Computed values

We ran DFT-r2SCAN on LaYCu$_2$ (P4/mmm, tetragonal) and found that its V/N is 22.4 Å³/atom.